First-principles data

rhombohedral Ga₂Li₂KGe₂ (R3̄m, #166) by r²SCAN => calculated electronic band gap 0.00 eV